DFT results

We ran harmonic transition-state theory on r²SCAN+rVV10//rev-vdW-DF2 on the decomposition of surface-bound HCHO to surface-bound HCO and H on Rh(111) with 3.0 coadsorbed PF$_3$ per nm² (periodic surface cell of 1.01 square nanometres) (remark: the same calculation in rev-vdW-DF2 missed its lab check on clean surfaces' barriers; the slab's lower magnetic state isn't used) and found that its log10 of the forward rate coefficient in s⁻¹ at 200 °C is 13.0, its log10 of the forward rate coefficient in s⁻¹ at 300 °C is 13.1, its log10 of the forward rate coefficient in s⁻¹ at 400 °C is 13.1 and its log10 of the backward rate constant in site⁻¹ s⁻¹ at 300 °C and unit coverages is 6.8.
When CH$_2$CHCH(CH$_2$)O(ads) → CH$_2$CHCHCH$_2$(ads) + O(ads) on the Ir(100) surface is calculated with harmonic transition-state theory on rev-vdW-DF2 (remark: this method missed its lab check on barriers), the log10 of the forward rate coefficient in s⁻¹ at 200 °C is 7.1, the log10 of the forward rate coefficient in s⁻¹ at 300 °C is 8.3, the log10 of the forward rate coefficient in s⁻¹ at 400 °C is 9.1 and the log10 of the backward rate constant in site⁻¹ s⁻¹ at 300 °C and unit coverages is 1.8.